Calculations on fluorine at the selenium position in Cu₂Ga₂Se₃S [C2] (site 2a at 0 0.74 0, in the growth that favours it most) with r2SCAN with HSE06 band edges yield a defect formation enthalpy with the Fermi energy at midgap of 1.55 eV. With r2SCAN with HSE06 band edges, we obtain for antisite phosphorus on the arsenic sublattice in Ga₈As₇P [F4̄3m] (site 4a at 0 0 0, in the growth that favours it most) a defect formation enthalpy with the Fermi energy at midgap of 0.04 eV. With r2SCAN with HSE06 band edges, we obtain for a bismuth interstitial in Y₃BiO₇ [P1̄] (in equilibrium with the phases into which the crystal would decompose) (remark: further charges may be stable) a defect formation enthalpy with the Fermi energy at midgap of 4.75 eV. Calculations on Li on Mg's site in Mg3TeSe2 [Cc] (site 4a at 0.03 0.24 0.5, in the growth that favours it most) with r2SCAN+rVV10 with HSE06 band edges (remark: further charges may be stable) yield a defect formation enthalpy with the Fermi energy at midgap of 0.49 eV. With r2SCAN with HSE06 band edges, we obtain for an oxygen vacancy in MgZn₂(AsO₄)₂ [P2₁/c] (site 4e at 0.28 0.64 0.46, in the growth that favours it most) (remark: further charges may be stable) a defect formation enthalpy with the Fermi energy at midgap of 1.06 eV. Calculations on F on O's site in Nd2Ti2O5S2 [I4/mmm] (site 8g at 0 0.5 0.1, in the growth that favours it most) with r2SCAN with HSE06 band edges (remark: further charges may be stable) yield a defect formation enthalpy with the Fermi energy at midgap of -0.37 eV. Calculations on arsenic at the silicon position in Fe₃Al₂Si₃ [P1̄] (site 2i at 0.46 0.59 0.65, in the growth that favours it most) with r2SCAN with HSE06 band edges (remark: further charges may be stable) yield a defect formation enthalpy with the Fermi energy at midgap of 1.64 eV. With r2SCAN+rVV10 with HSE06 band edges, we obtain for Ga on Sb's site in orthorhombic Sb2Se3 [Pnma] (site 4c at 0.36 0.25 0.96, in the growth that favours it most) (remark: further charges may be stable) a defect formation enthalpy with the Fermi energy at midgap of 0.73 eV. Calculations on N on O's site in HfNb3O6 [R-3] (site 18f at 0.02 0.2 0.67, in the growth that favours it most) with r2SCAN with HSE06 band edges (remark: further charges may be stable) yield a defect formation enthalpy with the Fermi energy at midgap of 1.05 eV. With r2SCAN with HSE06 band edges, we obtain for interstitial Zn in alpha-ZnP2O6 [C2/c] (in the growth that favours it most) (remark: further charges may be stable) a defect formation enthalpy with the Fermi energy at midgap of 1.57 eV. Calculations on antisite carbon on the silicon sublattice in α-Al₄SiC₄ (in the growth that favours it most) with r2SCAN with HSE06 band edges yield a defect formation enthalpy with the Fermi energy at midgap of 4.36 eV. With r2SCAN with HSE06 band edges, we obtain for antisite nitrogen on the indium sublattice in InGaN₂ [Pmc2₁] (in equilibrium with the phases into which the crystal would decompose) a defect formation enthalpy with the Fermi energy at midgap of 6.11 eV.